Relaxed structures from a DFT study of interstitial Si at the 90° Shockley partial in Si (Fd-3m)

They can include metastable forms and reference structures, such as a clean host or a free molecule. Learned potentials proposed many of the starting structures, and made any amorphous part.

The defect in the dipole's cell (Si577), relaxed in r2SCAN:
577
Lattice="18.8433 -18.9121 -0.0004 21.0148 18.9121 -0.0003 0 0 15.3992" pbc="T T T"
Si 16.556 -15.352 0.049
Si 16.455 -12.993 0.023
Si 23.084 -12.994 0.042
Si 18.67 -12.207 0.027
Si 25.255 -12.161 0.042
Si 11.921 -9.866 0.014
Si 25.217 -9.829 0.002
Si 7.477 -6.668 0.037
Si 9.704 -5.795 0.036
Si 30.719 3.286 0.007
Si 30.715 5.738 0.005
Si 32.941 6.641 0.02
Si 26.254 9.049 0.002
Si 28.496 9.842 0.017
Si 21.756 12.208 0.021
Si 17.336 13.008 0.015
Si 23.972 12.993 0.034
Si 17.243 15.36 0.045
Si 21.016 -16.154 0.078
Si 9.696 -3.378 0.06
Si 31.695 -2.862 0.123
Si 5.074 -2.752 0.09
Si 37.925 -0.392 0.102
Si 35.644 0.409 0.12
Si 35.351 2.766 0.051
Si 8.651 2.901 0.127
Si 4.347 3.566 0.09
Si 23.878 15.353 0.066
Si 19.421 16.165 0.055
Si 4.756 -0.395 0.238
Si 2.504 0.403 0.154
Si 9.099 0.622 0.524
Si 30.958 -0.732 1.004
Si 11.361 0.634 1.427
Si 28.753 -0.707 1.75
Si 15.73 -0.395 1.71
Si 13.142 -3.477 1.826
Si 15.439 -2.742 1.833
Si 22.336 -0.388 1.846
Si 17.987 0.397 1.79
Si 18.275 2.746 1.835
Si 11.775 2.916 1.789
Si 13.988 3.603 1.814
Si 15.319 -12.212 1.944
Si 21.93 -9.86 1.925
Si 15.29 -9.842 1.918
Si 28.516 -9.793 1.885
Si 17.52 -9.058 1.916
Si 24.122 -9.062 1.925
Si 10.811 -9.036 1.942
Si 30.727 -6.786 1.893
Si 17.547 -6.696 1.884
Si 24.12 -6.727 1.898
Si 10.823 -6.63 1.949
Si 26.318 -5.978 1.888
Si 32.904 -5.97 1.94
Si 13.079 -5.859 1.876
Si 19.777 -5.905 1.887
Si 26.32 -3.658 1.882
Si 19.875 -3.546 1.86
Si 28.513 -3.003 1.893
Si 22.105 -2.742 1.871
Si 24.569 0.411 1.859
Si 24.941 2.75 1.876
Si 27.246 3.483 1.89
Si 20.511 3.55 1.858
Si 14.051 5.942 1.853
Si 20.625 5.909 1.881
Si 27.329 5.859 1.906
Si 29.598 6.598 1.93
Si 16.254 6.716 1.866
Si 22.86 6.698 1.895
Si 9.686 6.803 1.871
Si 29.611 9.011 1.938
Si 16.275 9.063 1.892
Si 22.897 9.061 1.918
Si 11.901 9.811 1.884
Si 25.13 9.841 1.93
Si 18.475 9.857 1.908
Si 18.44 12.211 1.934
Si 20.64 13.002 1.946
Si 17.699 -16.145 1.98
Si 19.896 -15.354 1.992
Si 13.091 -13.016 1.952
Si 19.784 -13 1.957
Si 21.98 -12.209 1.96
Si 6.321 -5.894 1.966
Si 32.854 -3.633 2.001
Si 6.251 -3.521 2.001
Si 34.992 -2.765 1.982
Si 8.47 -2.652 2.018
Si 39.025 0.407 2.018
Si 31.955 2.668 1.985
Si 5.447 2.767 2.024
Si 34.183 3.528 1.974
Si 7.572 3.664 2.039
Si 7.509 5.995 1.973
Si 25.109 12.212 1.954
Si 20.54 15.358 1.975
Si 22.739 16.149 1.992
Si 1.421 -0.403 2.055
Si 34.622 -0.423 2.085
Si 5.825 0.421 2.184
Si 8.099 -0.313 2.379
Si 32.373 0.363 2.398
Si 12.369 -0.304 3.425
Si 14.658 0.408 3.608
Si 12.02 -2.647 3.742
Si 19.05 -0.398 3.734
Si 25.674 -0.405 3.747
Si 27.951 0.301 3.715
Si 14.99 2.753 3.732
Si 10.773 3.763 3.74
Si 18.634 -9.843 3.846
Si 14.165 -9.052 3.84
Si 20.847 -9.052 3.846
Si 27.417 -9.051 3.816
Si 14.19 -6.67 3.806
Si 20.869 -6.694 3.818
Si 27.412 -6.733 3.813
Si 29.635 -6.06 3.815
Si 16.443 -5.904 3.804
Si 23.08 -5.894 3.822
Si 29.628 -3.759 3.805
Si 16.537 -3.54 3.767
Si 23.165 -3.538 3.804
Si 18.795 -2.751 3.782
Si 25.38 -2.754 3.806
Si 21.295 0.411 3.773
Si 28.378 2.65 3.799
Si 21.591 2.76 3.787
Si 17.211 3.545 3.76
Si 23.854 3.549 3.805
Si 17.318 5.903 3.789
Si 23.964 5.911 3.821
Si 10.779 6.068 3.784
Si 12.997 6.746 3.785
Si 19.534 6.701 3.806
Si 26.221 6.671 3.835
Si 12.999 9.066 3.809
Si 19.569 9.058 3.83
Si 15.196 9.839 3.825
Si 21.785 9.849 3.843
Si 21.018 -16.153 3.923
Si 16.569 -15.347 3.9
Si 16.462 -12.988 3.873
Si 23.086 -12.993 3.891
Si 18.675 -12.202 3.876
Si 25.257 -12.159 3.893
Si 11.927 -9.854 3.867
Si 25.221 -9.826 3.854
Si 7.476 -6.666 3.885
Si 9.704 -5.794 3.885
Si 9.695 -3.377 3.909
Si 31.763 -2.877 3.933
Si 5.075 -2.753 3.935
Si 37.983 -0.393 3.95
Si 35.373 2.761 3.9
Si 30.723 3.375 3.886
Si 4.348 3.567 3.937
Si 30.714 5.789 3.874
Si 32.948 6.659 3.876
Si 26.253 9.051 3.854
Si 28.495 9.845 3.864
Si 15.169 12.172 3.857
Si 21.757 12.208 3.867
Si 17.345 12.999 3.865
Si 23.973 12.993 3.881
Si 17.255 15.35 3.9
Si 23.88 15.353 3.912
Si 19.433 16.159 3.904
Si 2.507 0.403 3.984
Si 35.734 0.406 3.967
Si 8.649 2.899 3.977
Si 4.758 -0.395 4.076
Si 31.349 -0.593 4.332
Si 9.096 0.621 4.373
Si 11.357 0.632 5.278
Si 29.138 -0.598 5.5
Si 15.726 -0.393 5.563
Si 17.982 0.401 5.645
Si 11.774 2.914 5.64
Si 28.518 -9.793 5.737
Si 30.734 -6.782 5.746
Si 17.552 -6.69 5.734
Si 24.162 -6.687 5.747
Si 13.079 -5.855 5.726
Si 19.783 -5.899 5.739
Si 26.368 -5.912 5.736
Si 26.435 -3.571 5.723
Si 13.14 -3.474 5.677
Si 19.883 -3.54 5.713
Si 28.658 -2.886 5.716
Si 15.437 -2.74 5.684
Si 22.115 -2.735 5.726
Si 22.395 -0.386 5.688
Si 24.657 0.401 5.696
Si 24.966 2.747 5.721
Si 18.272 2.751 5.687
Si 27.273 3.472 5.737
Si 13.986 3.602 5.665
Si 20.509 3.554 5.71
Si 14.05 5.941 5.706
Si 20.623 5.912 5.732
Si 16.256 6.708 5.719
Si 22.857 6.701 5.746
Si 9.686 6.803 5.723
Si 16.281 9.05 5.747
Si 11.901 9.815 5.737
Si 17.719 -16.139 5.827
Si 19.911 -15.344 5.84
Si 13.104 -13.013 5.8
Si 19.797 -12.989 5.806
Si 15.328 -12.205 5.794
Si 21.992 -12.194 5.81
Si 15.296 -9.836 5.768
Si 21.949 -9.839 5.775
Si 17.526 -9.052 5.766
Si 10.812 -9.028 5.793
Si 24.144 -9.031 5.774
Si 10.823 -6.624 5.8
Si 32.921 -5.989 5.786
Si 6.319 -5.892 5.815
Si 32.871 -3.664 5.823
Si 35.002 -2.764 5.823
Si 31.982 2.663 5.821
Si 34.2 3.53 5.817
Si 27.337 5.854 5.756
Si 7.509 5.994 5.824
Si 29.594 6.629 5.789
Si 29.608 9.031 5.793
Si 22.895 9.063 5.768
Si 25.128 9.844 5.78
Si 18.479 9.851 5.759
Si 18.448 12.203 5.783
Si 25.107 12.214 5.804
Si 20.647 12.998 5.795
Si 20.552 15.352 5.822
Si 22.748 16.148 5.841
Si 6.249 -3.519 5.851
Si 8.467 -2.652 5.868
Si 1.459 -0.4 5.899
Si 34.715 -0.405 5.917
Si 39.085 0.418 5.853
Si 5.444 2.767 5.874
Si 7.57 3.663 5.889
Si 5.818 0.42 6.032
Si 32.465 0.338 6.071
Si 8.093 -0.313 6.228
Si 12.364 -0.303 7.276
Si 14.652 0.409 7.458
Si 16.539 -3.538 7.616
Si 23.206 -3.521 7.644
Si 18.797 -2.748 7.629
Si 25.43 -2.719 7.642
Si 12.018 -2.646 7.592
Si 19.065 -0.396 7.574
Si 25.802 -0.38 7.584
Si 28.157 0.28 7.559
Si 21.32 0.409 7.605
Si 28.415 2.647 7.649
Si 14.989 2.753 7.583
Si 21.599 2.761 7.631
Si 17.209 3.549 7.613
Si 23.863 3.546 7.645
Si 10.772 3.762 7.591
Si 17.316 5.907 7.647
Si 10.779 6.067 7.635
Si 12.996 6.748 7.637
Si 16.586 -15.338 7.746
Si 16.474 -12.98 7.721
Si 23.09 -12.987 7.741
Si 18.686 -12.193 7.726
Si 25.26 -12.151 7.742
Si 11.932 -9.848 7.714
Si 18.644 -9.835 7.695
Si 25.228 -9.817 7.703
Si 14.169 -9.046 7.688
Si 20.857 -9.041 7.695
Si 27.423 -9.036 7.664
Si 7.472 -6.658 7.737
Si 14.193 -6.666 7.656
Si 20.885 -6.683 7.666
Si 27.427 -6.714 7.661
Si 29.643 -6.026 7.662
Si 16.445 -5.9 7.653
Si 23.099 -5.877 7.668
Si 9.702 -5.791 7.736
Si 29.669 -3.718 7.657
Si 31.817 -2.878 7.744
Si 35.398 2.765 7.74
Si 30.746 3.391 7.711
Si 30.727 5.801 7.712
Si 23.965 5.909 7.668
Si 19.533 6.702 7.659
Si 26.222 6.671 7.679
Si 32.958 6.667 7.72
Si 13 9.069 7.661
Si 19.569 9.058 7.684
Si 26.253 9.052 7.702
Si 15.201 9.833 7.678
Si 21.785 9.849 7.696
Si 28.49 9.857 7.717
Si 15.177 12.162 7.704
Si 21.757 12.208 7.721
Si 17.353 12.993 7.711
Si 23.973 12.993 7.734
Si 17.268 15.342 7.733
Si 19.445 16.156 7.748
Si 21.022 -16.15 7.775
Si 9.692 -3.375 7.76
Si 5.075 -2.753 7.789
Si 38.059 -0.389 7.779
Si 2.515 0.406 7.842
Si 35.849 0.422 7.774
Si 8.647 2.899 7.827
Si 4.351 3.572 7.789
Si 23.88 15.353 7.766
Si 31.4 -0.586 7.914
Si 4.761 -0.394 7.932
Si 9.09 0.62 8.225
Si 11.353 0.632 9.13
Si 15.728 -0.394 9.407
Si 13.139 -3.474 9.526
Si 15.436 -2.74 9.531
Si 29.268 -0.559 9.495
Si 22.413 -0.385 9.521
Si 17.984 0.4 9.483
Si 24.682 0.401 9.507
Si 32.653 0.369 9.546
Si 18.275 2.749 9.534
Si 11.773 2.913 9.49
Si 13.986 3.602 9.515
Si 13.115 -13.003 9.645
Si 15.337 -12.198 9.641
Si 15.301 -9.831 9.616
Si 21.954 -9.834 9.624
Si 28.52 -9.787 9.584
Si 10.812 -9.028 9.641
Si 17.53 -9.048 9.614
Si 24.15 -9.021 9.623
Si 30.735 -6.765 9.592
Si 17.556 -6.687 9.581
Si 24.173 -6.675 9.595
Si 10.823 -6.624 9.649
Si 32.927 -5.983 9.627
Si 13.078 -5.855 9.575
Si 19.788 -5.896 9.584
Si 26.38 -5.889 9.582
Si 19.892 -3.537 9.554
Si 26.46 -3.543 9.569
Si 28.685 -2.84 9.572
Si 22.129 -2.733 9.561
Si 24.97 2.747 9.564
Si 32.012 2.667 9.614
Si 27.273 3.473 9.569
Si 20.512 3.553 9.555
Si 14.05 5.941 9.556
Si 20.625 5.911 9.581
Si 27.338 5.855 9.598
Si 29.594 6.633 9.624
Si 16.253 6.717 9.578
Si 22.859 6.699 9.594
Si 9.687 6.807 9.571
Si 29.607 9.034 9.638
Si 16.274 9.064 9.611
Si 22.896 9.061 9.619
Si 11.901 9.828 9.586
Si 25.129 9.841 9.631
Si 18.476 9.854 9.613
Si 18.444 12.205 9.638
Si 20.643 12.999 9.65
Si 17.719 -16.137 9.679
Si 19.912 -15.342 9.693
Si 19.8 -12.986 9.657
Si 21.995 -12.189 9.66
Si 6.319 -5.892 9.67
Si 32.885 -3.662 9.655
Si 6.248 -3.519 9.705
Si 35.02 -2.771 9.656
Si 8.466 -2.651 9.721
Si 34.836 -0.408 9.69
Si 39.092 0.42 9.718
Si 5.444 2.769 9.726
Si 34.217 3.543 9.655
Si 7.571 3.665 9.74
Si 7.511 5.997 9.673
Si 25.107 12.213 9.657
Si 20.546 15.354 9.677
Si 22.744 16.149 9.696
Si 1.463 -0.398 9.761
Si 5.814 0.421 9.89
Si 8.091 -0.313 10.084
Si 12.367 -0.304 11.125
Si 31.383 -0.532 11.189
Si 28.015 0.311 11.34
Si 14.657 0.408 11.306
Si 12.019 -2.647 11.443
Si 19.06 -0.398 11.412
Si 21.311 0.409 11.433
Si 14.991 2.752 11.432
Si 10.774 3.765 11.44
Si 18.641 -9.838 11.544
Si 14.167 -9.05 11.536
Si 20.854 -9.045 11.544
Si 27.423 -9.033 11.511
Si 14.191 -6.669 11.504
Si 20.878 -6.687 11.513
Si 27.424 -6.711 11.506
Si 29.641 -6.018 11.515
Si 16.444 -5.903 11.5
Si 23.092 -5.883 11.514
Si 29.663 -3.707 11.504
Si 16.539 -3.54 11.461
Si 23.192 -3.528 11.49
Si 18.797 -2.75 11.471
Si 31.797 -2.819 11.532
Si 25.413 -2.731 11.487
Si 25.715 -0.383 11.452
Si 28.382 2.655 11.5
Si 21.598 2.759 11.477
Si 30.724 3.375 11.51
Si 17.212 3.545 11.461
Si 23.862 3.544 11.488
Si 30.719 5.789 11.54
Si 17.318 5.902 11.495
Si 23.966 5.906 11.516
Si 10.78 6.07 11.483
Si 19.534 6.701 11.509
Si 26.224 6.664 11.528
Si 12.997 6.751 11.485
Si 12.999 9.073 11.508
Si 19.569 9.059 11.536
Si 21.785 9.85 11.547
Si 15.189 9.865 11.541
Si 21.018 -16.15 11.629
Si 16.579 -15.34 11.598
Si 16.47 -12.982 11.571
Si 23.089 -12.988 11.591
Si 18.682 -12.197 11.576
Si 25.26 -12.15 11.592
Si 11.929 -9.854 11.562
Si 25.228 -9.816 11.551
Si 7.475 -6.665 11.589
Si 9.703 -5.794 11.587
Si 9.694 -3.377 11.611
Si 5.073 -2.751 11.642
Si 38.042 -0.388 11.64
Si 35.824 0.421 11.632
Si 35.387 2.766 11.588
Si 4.349 3.571 11.64
Si 32.952 6.66 11.562
Si 26.255 9.046 11.553
Si 28.494 9.846 11.57
Si 15.154 12.207 11.576
Si 21.755 12.209 11.573
Si 17.344 13 11.565
Si 23.971 12.994 11.585
Si 17.252 15.347 11.587
Si 23.877 15.355 11.618
Si 19.433 16.159 11.606
Si 2.501 0.404 11.71
Si 8.649 2.9 11.677
Si 4.753 -0.394 11.792
Si 9.095 0.622 12.075
Si 32.58 0.411 12.983
Si 11.358 0.633 12.979
Si 15.732 -0.396 13.256
Si 17.991 0.397 13.331
Si 11.775 2.915 13.339
Si 28.52 -9.786 13.431
Si 30.729 -6.767 13.438
Si 17.548 -6.694 13.43
Si 24.146 -6.699 13.445
Si 13.079 -5.859 13.425
Si 19.778 -5.903 13.432
Si 26.35 -5.931 13.432
Si 26.395 -3.596 13.421
Si 13.142 -3.477 13.375
Si 19.878 -3.544 13.401
Si 28.616 -2.928 13.434
Si 15.439 -2.742 13.38
Si 22.108 -2.74 13.406
Si 28.773 -0.587 13.373
Si 22.352 -0.387 13.369
Si 24.592 0.407 13.357
Si 18.276 2.746 13.383
Si 24.949 2.746 13.419
Si 31.959 2.678 13.421
Si 20.512 3.55 13.403
Si 27.258 3.469 13.428
Si 13.988 3.602 13.364
Si 14.05 5.941 13.404
Si 20.626 5.909 13.43
Si 16.254 6.714 13.422
Si 22.86 6.697 13.442
Si 9.688 6.809 13.419
Si 11.904 9.826 13.432
Si 17.705 -16.141 13.534
Si 19.902 -15.349 13.545
Si 13.095 -13.013 13.494
Si 19.791 -12.994 13.508
Si 15.324 -12.211 13.49
Si 21.987 -12.199 13.51
Si 15.291 -9.84 13.465
Si 21.942 -9.846 13.474
Si 17.522 -9.057 13.463
Si 10.811 -9.037 13.491
Si 24.136 -9.04 13.472
Si 10.823 -6.63 13.499
Si 6.32 -5.893 13.518
Si 32.885 -5.89 13.494
Si 32.807 -3.524 13.524
Si 34.992 -2.762 13.515
Si 34.733 -0.414 13.52
Si 34.196 3.529 13.506
Si 27.333 5.849 13.454
Si 7.511 5.997 13.522
Si 29.599 6.598 13.478
Si 29.611 9.011 13.491
Si 16.275 9.061 13.453
Si 22.897 9.06 13.468
Si 25.13 9.841 13.479
Si 18.475 9.857 13.462
Si 18.44 12.211 13.489
Si 25.108 12.212 13.505
Si 20.64 13.002 13.501
Si 20.541 15.358 13.53
Si 22.739 16.15 13.548
Si 6.25 -3.52 13.554
Si 8.468 -2.652 13.57
Si 1.43 -0.401 13.627
Si 39.04 0.412 13.596
Si 5.446 2.769 13.576
Si 7.572 3.665 13.589
Si 5.82 0.422 13.74
Si 8.095 -0.312 13.932
Si 30.856 -0.163 14.257
Si 12.371 -0.304 14.973
Si 14.661 0.408 15.155
Si 16.537 -3.543 15.314
Si 23.151 -3.549 15.341
Si 18.796 -2.753 15.325
Si 25.363 -2.769 15.344
Si 12.021 -2.647 15.291
Si 19.052 -0.4 15.272
Si 25.546 -0.413 15.315
Si 27.771 0.301 15.294
Si 21.298 0.409 15.301
Si 14.992 2.752 15.281
Si 21.591 2.759 15.331
Si 17.213 3.543 15.309
Si 23.853 3.547 15.345
Si 10.774 3.765 15.289
Si 17.319 5.901 15.341
Si 10.78 6.071 15.332
Si 12.998 6.749 15.333
Si 18.63 -9.848 15.394
Si 14.161 -9.059 15.388
Si 20.842 -9.057 15.394
Si 27.413 -9.055 15.361
Si 14.188 -6.676 15.355
Si 20.861 -6.7 15.364
Si 27.399 -6.739 15.36
Si 29.622 -6.07 15.363
Si 16.441 -5.907 15.351
Si 23.071 -5.903 15.366
Si 29.581 -3.768 15.381
Si 28.338 2.624 15.367
Si 23.964 5.909 15.367
Si 19.535 6.7 15.357
Si 26.221 6.67 15.379
Si 12.998 9.07 15.355
Si 19.569 9.059 15.382
Si 21.785 9.848 15.394
Si 15.188 9.865 15.372
Si 15.15 12.208 15.397
